Calculated properties

| compound | space group | system | theory | remark | result | experimental value |
|---|---|---|---|---|---|---|
| ScPt2Cd | I-4m2, #119 | in the ScPt2In lattice | r2SCAN | - | density of states within about 0.2 eV of the Fermi level 0.366 states/eV per atom; mean Fermi velocity 5.784 10⁵ m/s; Drude plasma energy (mean over directions) 4.652 eV; Drude plasma energy (in the basal plane) 4.731 eV; Drude plasma energy (along c) 4.488 eV; resistivity times mean free path, ρλ (mean over directions) 15.13 10⁻¹⁶ Ω m² | - |
| LaAgNiZn | R3m, #160 | - | HSE06 | - | energy of formation -0.3 eV/atom | - |
| In3GaSe2S2 | R3m, #160 | under uniaxial strain of +1.5% in the [11-20] direction | PET-OMat-S+D3(BJ) (machine-learned potential) | - | lowest optical phonon at the zone centre (negative if imaginary) 20.44 cm⁻¹ | - |
| H4SnAs2F2 | C2/m, #12 | - | rVV10 | - | energy of formation -0.5 eV/atom | - |
| V3RuN | Pm-3m | - | r2SCAN | - | density 7.516 g/cm³; mean distance to the nearest neighbour 2.110 Å; lattice constant a 3.897 Å; mean distance from the Ru site to its 12 nearest neighbours 2.756 Å | - |
| Y2InGaSe | Cm, #8 | - | r2SCAN+SOC | - | volume 24 Å³/atom | - |
| V2Se3 | R-3c, #167 | - | rSCAN | not the ground state; doubtful | density of states within about 0.2 eV of the Fermi level 0.837 states/eV per atom | - |
| Al5N2Sb3 | Imm2, #44 | - | r2SCAN | doubtful: two programs disagree under PBEsol | mean distance to the nearest neighbour 2.153 Å; lattice constant a 3.772 Å; lattice constant b 19.20 Å; lattice constant c 5.426 Å; mean distance from the Sb site to its 4 nearest neighbours 2.638 Å | - |
| MgCdNb2S7 | C2, #5 | - | r2SCAN+rVV10 | doubtful: it includes the strain energy of another functional's geometry | energy of formation -0.9 eV/atom | - |
| Ca3ZnO4 | Pm, #6 | - | BLYP | - | energy of formation -2.8 eV/atom | - |
| wurtzite AlP | P63mc, #186 | +2% biaxial (0001) strain at constant perpendicular cell length | DSH | - | calculated band gap 2.8 eV | unstrained AlP (F-43m): band gap = 2.45 eV (300 K) |
| Mg2NbZn3 | P4/mmm | - | PBEsol | - | energy of formation 0.0 eV/atom | - |